According to r²SCAN, interstitial Na in Zn4SeS3 [P-43m] (an ordered alloy) has a sodium Bader net charge at a total defect charge of +1 of 0.81 e.